With r2SCAN+D4, we obtain for beta-gallium(II) sulfide in P63/mmc, no. 194 (+1.5% strain applied along the [11-20] axis) an electron effective mass of 0.47 m_0. Calculations on Fr3YLu2S6 in C2/m (at 4 GPa) with PBEsol (remark: doubtful) yield an electron effective mass of 0.39 m_0. With r2SCAN, we obtain for ScSiGeTaO8 in I-4m2 (remark: doubtful) an electron effective mass of 2.08 m_0. With LDA+SOC, we obtain for CsKCa2Sb2 in P4mm an electron effective mass of 0.59 m_0. With r2SCAN, we obtain for PbSnSTe in P21/m an electron effective mass of 0.18 m_0. Calculations on BaAg2HfTeS2Se in P1, no. 1 with r2SCAN yield an electron effective mass of 0.94 m_0. Calculations on C4Cl4S3 in P-1 with r2SCAN+D3(BJ) (remark: doubtful) yield an electron effective mass of 2.21 m_0. With r2SCAN, we obtain for SrSc2S4 in I422, no. 97 (using the SrAl2S4 cell parameters) an electron effective mass of 0.89 m_0. Calculations on PbCd2ZnSe4 in Cm, no. 8 with LDA yield an electron effective mass of 0.18 m_0. Calculations on SiCl4 in I-43m (at 0.5 GPa) with HSE06+D3 yield an electron effective mass of 0.62 m_0. With vdW-DF-cx, we obtain for Pb5GeO8 in P-1 (+1% biaxial strain in the (001) plane) (remark: doubtful) an electron effective mass of 1.37 m_0. Calculations on H4NiNBr3 in P63 with r2SCAN (remark: doubtful) yield an electron effective mass of 5.50 m_0. With r2SCAN+D4, we obtain for Bi2SbGaS6 in R3m, no. 160 (remark: doubtful) an electron effective mass of 0.33 m_0. With PBEsol, we obtain for GeGaF5 in C2/c, no. 15 an electron effective mass of 0.79 m_0. With PBEsol, we obtain for Mg2HgZnTe4 in P3m1, no. 156 an electron effective mass of 0.07 m_0. With BLYP, we obtain for Al2Te3 in I41md an electron effective mass of 0.40 m_0. With WC, we obtain for KSnAs in P63mc, no. 186 (+2% isotropic strain within the (10-10) plane) an electron effective mass of 0.10 m_0. With r2SCAN-L, we obtain for Y4H11F in Cm, no. 8 an electron effective mass of 0.64 m_0. With r2SCAN, we obtain for K2Al3 in I4/mmm, no. 139 an electron effective mass of 0.24 m_0. Calculations on C6H4F4Br2N2 in P-1, no. 2 with LDA (remark: doubtful) yield an electron effective mass of 4.53 m_0. Calculations on RbLaS2 in R-3m, no. 166 (using the RbLaSe2 cell parameters) with rMGGAC yield an electron effective mass of 0.79 m_0. With PBEsol, we obtain for CuBS2 in P21 (+1.5% uniaxial strain along [001]) an electron effective mass of 0.78 m_0. Calculations on C2H9N4O4P in Cc, no. 9 (3 GPa) with r2SCAN+D3(BJ) (remark: doubtful) yield an electron effective mass of 3.82 m_0. Calculations on Ba2AuN in R3m with PBEsol (remark: doubtful) yield an electron effective mass of 0.24 m_0. Calculations on NaCuCdS2 in P3m1 (at 6 GPa) with HSE06 yield an electron effective mass of 0.22 m_0. Calculations on C4H24F12N12Zr2 in P-1, no. 2 with HSE06 (remark: doubtful: this method may have relaxed the cell to another structure than the given one) yield an electron effective mass of 1.20 m_0. Calculations on RbVCl6 in C2/m, no. 12 with rSCAN yield an electron effective mass of 2.28 m_0. Calculations on Si2CN4 in Aea2 (-0.5% uniaxial strain along [010]) with WC yield an electron effective mass of 0.94 m_0. With HSE06, we obtain for CsCdIrCl6 in P312, no. 149 (using the CsMgIrCl6 cell parameters) (remark: doubtful) an electron effective mass of 1.89 m_0. With GLLB-SC, we obtain for AsNO in Cc, no. 9 an electron effective mass of 0.61 m_0. With LAK, we obtain for Hf2PtNiSi2 in R3m an electron effective mass of 0.89 m_0. Calculations on Ag2CdZn3Ga2S8 in P1 (+1.5% uniaxial strain along [010]) with PBEsol yield an electron effective mass of 0.15 m_0.